Simulation summary

Calculations on CaMgSn (space group F-43m, No. 216) with HSE yield a calculated direct gap Eg^dir of 1.79 eV.
Calculations on Al4C2SSe (space group I-4, No. 82) with HSE yield a calculated direct gap Eg^dir of 2.28 eV.
With HSE, we obtain for Ba4BiNSe (space group I4mm) a calculated direct gap Eg^dir of 1.12 eV, a calculated density of 5.60 g/cm³ and a formation energy ΔEcp relative to the most competing phases of 93 meV per atom.
Calculations on LiNbO3 (space group R3, No. 146) with HSE yield a calculated direct gap Eg^dir of 4.84 eV, a calculated band-gap energy (incl. SOC) of 4.70 eV, a calculated density of 4.55 g/cm³ and a formation energy ΔEcp relative to the most competing phases of 39 meV per atom. Measurements on LiNbO3 (R3c) find a smallest direct gap of 4.3 eV (single crystal, 298 K, direct transition) and a density of 4.64 g/cm³ (298 K). Measurements on LiNbO3 (trigonal, R3c) find a band gap of 4.0 eV.
With r²SCANh, we obtain for InLiMg2Sb4 (space group Pc, No. 7) a calculated direct gap Eg^dir of 1.06 eV, a calculated density of 4.78 g/cm³ and a formation energy ΔEcp relative to the most competing phases of 105 meV per atom.
With r²SCAN+U, we obtain for CuNb2O6 (space group I222) a calculated direct gap Eg^dir of 2.08 eV.
With HSE, we obtain for C (space group Fd-3m, No. 227) a calculated direct gap Eg^dir of 6.99 eV. In experiments on it, the smallest direct gap is 7.3 eV (diamond, 298 K).
With HSE, we obtain for B6GeSi (space group Imma, No. 74) a calculated direct gap Eg^dir of 2.40 eV, a calculated band-gap energy (incl. SOC) of 2.26 eV, a calculated density of 3.33 g/cm³ and a formation energy ΔEcp relative to the most competing phases of -1 meV per atom.